Calculations on a two-dimensional crystal of W₅S₆Se₄ (No. 8) (2 layers thick) with PBE+D3(BJ) yield an average nearest-neighbor distance of 2.438 angstrom, a vertical height h between the lowest and highest atoms of 9.843 angstrom and an average spacing between adjacent layers of 6.258 angstrom. Calculations on the (110) surface of B2 FeRh (Pm-3m) (8.4 Å film) with DFT-PBEsol yield an average nearest-neighbor distance of 2.529 angstrom, a distance between the top and bottom atomic planes of the slab of 6.396 angstrom and a minimum atomic pair distance r_min of 2.486 angstrom. Calculations on a sheet of SiSSe (P3m1) (1 layer) with r2SCAN+D3(BJ) yield an average nearest-neighbor distance of 2.369 angstrom, a vertical height h between the lowest and highest atoms of 2.732 angstrom and an a-axis lattice constant of 3.380 angstrom. Calculations on the (100) facet of NbSiAs (No. 129) (slab thickness = 8.7 Å) with DFT-PBEsol yield an average nearest-neighbor distance of 2.562 angstrom, a distance between the top and bottom atomic planes of the slab of 6.968 angstrom and a minimum atomic pair distance r_min of 2.436 angstrom.